DFT results

SnHgCa (space group No. 186)
functional: r2SCAN
formation energy: -0.60 eV per atom

Mg2Si (space group Fm-3m)
functional: HSE06
formation energy: -0.19 eV per atom
lab value: formation enthalpy -63.59 kJ/mol (cubic)

Pd$_{2}$Ca$_{3}$ (space group No. 139)
functional: r2SCAN+rVV10
formation energy: -0.53 eV per atom

ordered Cd$_{0.75}$Zn$_{0.25}$Te (space group No. 215)
functional: HSEsol
formation energy: -0.55 eV per atom

Bi3GaTe6 (space group R3m)
functional: HSE06+D3
formation energy: -0.23 eV per atom

K2La2Ti3O10 (space group I4/mmm)
functional: r2SCAN
formation energy: -3.32 eV per atom

Al$_{2}$Cd$_{5}$Te$_{8}$ (space group No. 119)
functional: r2SCAN+rVV10
formation energy: -0.52 eV per atom

Ca11Au4In9 (space group Cmmm)
functional: r2SCAN
formation energy: -0.68 eV per atom